First-principles data

formula; symmetry; functional; result
SnSbTeSe2; P21/m; r2SCAN+rVV10; "average Bader volume per Sn atom 21.4 Å³; average Bader volume per Sb atom 23.0 Å³; average Bader volume per Te atom 38.4 Å³; average Bader volume per Se atom 35.3 Å³"
MgZrGaAl; Pmmm; r²SCAN; "average Bader volume per Mg atom 6.0 Å³; average Bader volume per Zr atom 18.5 Å³; average Bader volume per Ga atom 25.2 Å³; average Bader volume per Al atom 22.3 Å³"
Sr3Pt2Sn3; C2/m; r²SCAN; "average Bader volume per Sr atom 20.5 Å³; average Bader volume per Pt atom 28.5 Å³; average Bader volume per Sn atom 36.2 Å³"
Rh4SnSb; Cmcm; r²SCAN; "average Bader volume per Rh atom 16.1 Å³; average Bader volume per Sn atom 14.7 Å³; average Bader volume per Sb atom 16.4 Å³"
Pd2Pt3Al3; Immm; r²SCAN; "average Bader volume per Pd atom 16.9 Å³; average Bader volume per Pt atom 22.3 Å³; average Bader volume per Al atom 5.2 Å³"
EuMg2Si2; I4/mmm; r²SCAN; "average Bader volume per Eu atom 21.6 Å³; average Bader volume per Mg atom 6.8 Å³; average Bader volume per Si atom 36.1 Å³"
Mn5As4; Cmc21; r²SCAN; "average Bader volume per Mn atom 12.2 Å³; average Bader volume per As atom 23.6 Å³"
CdFeSn(PO4)3; R3c; r2SCAN+U; "average Bader volume per Cd atom 16.4 Å³; average Bader volume per Fe atom 7.5 Å³; average Bader volume per Sn atom 9.5 Å³; average Bader volume per P atom 2.8 Å³; average Bader volume per O atom 15.7 Å³"